First-principles data

Formula & Case & Theory & Shortest adsorbate–surface Hf–W distance [Å] & Shortest adsorbate–surface H–W distance [Å] & Shortest adsorbate–surface O–W distance [Å] & Largest change in Hf–O bond distance upon adsorption [Å] & Largest change in C–O bond distance upon adsorption [Å] & Largest change in C–H bond distance upon adsorption [Å] \\
\hline
Hf(OtBu)4 adsorbed on bare W(110) & molecular adsorbate, areal density 0.67 nm⁻² & r²SCAN+rVV10 & 2.77 & 2.14 & 2.11 & 0.281 & 0.044 & 0.026 \\